NaAg₂ (Fd3̄m) was studied in r²SCAN, where its ħω_max equals 26 meV.